Computed values

formula & symmetry & method & calculated E$_{g}$ [eV] \\
\hline
Sc$_{5}$YN$_{6}$ & C2/m & PBE0+D3(BJ)-ATM & 1.50 \\